Computed values

Ca3Hg3As2Sb (P-62m) | MACE-MPA-0 (machine-learned potential) | formation energy: -0.6 eV per atom
Cd2SnMg2Se5 (I4mm) | MACE-MPA-0 (machine-learned potential) | shear modulus (Hill average): 25.99 GPa | Young's modulus (Hill average): 67.41 GPa | elastic constant C11: 94.63 GPa | elastic constant C12: 42.77 GPa | elastic constant C13: 33.27 GPa | elastic constant C33: 91.11 GPa
Ag3SbTe4 (C2/m) | PET-MAD-S 1.6 (machine-learned potential) (remark: without LO-TO splitting) | highest zone-center phonon frequency: 160 cm⁻¹
FeCoPd6 (P4/mmm) | r2SCAN | bulk modulus: 182 GPa
Cd2MoWO8 (I-4) | TPSS (remark: doubtful) | hole mass (harmonic mean over directions): 2.707 m_e
Ta3Ni (Pm-3n) | PBEsol | volume: 16 Å³ per atom
Cs2Rb2KCuSb2 (R-3m), -1% biaxial strain in the (10-10) plane | r2SCAN | calculated smallest direct gap: 1.380 eV
C26H26Br2N2Te3 (P-1) | r2SCAN+D3(BJ) | formation energy: 0.0 eV per atom
Ta2TiVO8 (Cmmm) | r2SCAN | volume: 11 Å³ per atom
PtFe4Ni3 (C2), +4.5% uniaxial strain along [100] | PBEsol | longest distance from Pt to its first shell of neighbours: 2.648 Å | mean transverse strain: -1.431 %
MgRuIrSn (F-43m) | optB86b-vdW+SOC | density of states within about 0.2 eV of the Fermi level: 0.395 states/eV per atom
SiSn (F-43m) | LDA | calculated band gap: 0.4 eV
Sr2FeAsO6 (I4/m), spins ferromagnetic | HSE06 | net magnetic moment: 0.5 μB per atom
MgZrN2 (P3m1) | HSE06 | lowest optical phonon at the zone centre (negative if imaginary): 155.9 cm⁻¹
CoPdAs (P4/nmm) | WC | density of states within about 0.2 eV of the Fermi level: 0.219 states/eV per atom
WMoO6, freestanding sheet | HSE06 | calculated smallest direct gap: 3.831 eV | hole mass (harmonic mean over directions): 1.117 m_e
Ta2O5 (ditantalum pentoxide) (C2/m) | G0W0+BSE | binding energy of the lowest direct exciton: 0.756 eV | energy of the lowest bright exciton: 4.969 eV | refractive index at 589 nm with excitons: 1.951 [observed: Ta2O5 (phase not stated): refractive index = 2.24 (single crystal, at 514.5 nm)]
MnCo2Al3 (I4/mmm) | PBEsol | formation energy: -0.5 eV per atom
CdI2-type nickel(IV) oxide, -1.6% uniaxial strain along [1-100] | LDA (remark: doubtful: it relaxed to a cell whose proportions differ from the given one's by over 8%) | mean electron effective mass: 0.73 electron masses
A15 Nb3Si (Pm-3n), +2.4% uniaxial strain along [001], other dimensions held | sX-LDA | density of states within about 0.2 eV of the Fermi level: 0.983 states/eV per atom
Mn2Fe2Ni3 (R3m) | MEAM (force field) | volume: 12 Å³ per atom
Cs2CeCl6 (dicesium cerium hexachloride) (P-3m1) | r2SCAN+rVV10 | calculated band gap: 2.0 eV
Pb3ZnSTe3 (R3m) | r2SCAN | volume: 37 Å³ per atom
Co2RuNiCu3 (Amm2) | vdW-DF2 | density of states within about 0.4 eV of the Fermi level: 1.156 states/eV per atom | spin polarisation near the Fermi level: -2.63 % | largest spin moment on one atom: 1.213 μB